PBEsol gives the Ba-Pd-Cu-Ga compound BaPdCuGa (R3m, No. 160) an incompressibility of 57 GPa. PET-OMat-S (machine-learned potential) predicts that Ru3NiAl6 (Amm2) has an incompressibility of 164 GPa. LDA predicts that 3R-CaGe2 (R-3m) has an incompressibility of 59 GPa. SevenNet-0 (machine-learned potential) gives the Ta-V-Fe-Al compound Ta$_{3}$V$_{7}$FeAl (P3m1, No. 156) an incompressibility of 212 GPa. HSE06 predicts that the Zn-Ti-Ga compound ZnTiGa$_{2}$ (P4/mmm, No. 123) has an incompressibility of 114 GPa. PET-MAD-S 1.6 (machine-learned potential) predicts that the Hf-Ti-Sn compound HfTi$_{3}$Sn$_{2}$ (P3m1, No. 156) has an incompressibility of 115 GPa. PBEsol gives mercury lead selenide (HgPbSe) (P3m1, No. 156) (cell parameters taken from HgSnSe) an incompressibility of 43 GPa. PET-OMat-S (machine-learned potential) predicts that Cd1 N1 Pb2 Sb1 (P4/mmm, No. 123) has an incompressibility of 60 GPa.